Computed values

compound	space group	system	functional	HSE06 hole effective mass along the lightest direction [m0]	mh* in the heaviest direction (HSE06) [m0]	assured HSE06 hole DOS effective mass [m0]	hole Fermi surface complexity factor (HSE06)	assured valence-band Fermi surface complexity factor Nv*K* from HSE06	min[E_VB1(k) − E_VB2(k)] for the top two valence bands near the VBM (HSE06) [eV]
ZnGa2GeN4	Pmn21	carriers: holes	HSE06	1.19	1.65	2.01	1.7	1.7	0.02
Cd2CuGaTe4	I-4	carriers: holes	HSE06	0.45	0.47	0.69	1.8	1.8	0.00
Ag4Hg3Se9Sn2	Cm	carriers: holes	HSE06	0.20	4.47	0.80	2.2	2.2	0.06
ilmenite-type O3SnTi	-	carriers: holes	HSE06	0.38	0.62	0.43	1.0	1.0	2.91
Al27BiP26	F-43m	carriers: holes	HSE06	0.71	0.71	1.05	1.8	1.8	0.00
CdMgP4Sn2	I-4	carriers: holes	HSE06	0.53	0.61	0.68	1.3	1.3	0.01
ZnBeGe2N4	Pc	carriers: holes	HSE06	0.53	2.48	1.41	1.4	1.4	0.10
Ag2CdSnTe4	I-4	carriers: holes	HSE06	0.43	0.52	0.45	0.9	0.9	0.04
enargite-type Cu3PS4	-	carriers: holes	HSE06	0.66	1.42	0.83	1.7	1.0	0.02
Te3Tl2	C2/c	carriers: holes	HSE06	0.26	0.81	0.79	2.3	2.3	0.26